Task: estimate the PBEsol on HSE06 geometries result for a Pt<sub>Si</sub> center in diamond cubic silicon (Fd-3m, no. 227) (charge +1, spin 1/2, about C3v symmetry, nucleus: Pt with 4 Si at 2.36 to 2.37 Å, part of the defect, 2.37 Å from the atom with the most spin).
Answer: atomic spin population (Voronoi partitioning) 0.164 electrons